Simulation summary

compound; space group; functional; volume per atom [Å^3/atom]
tetragonal Ba2Ga4Pd3Sn; P-4m2; r2SCAN; 22.3
hexagonal MnRb6Se4; P63mc; r2SCAN+rVV10; 36.0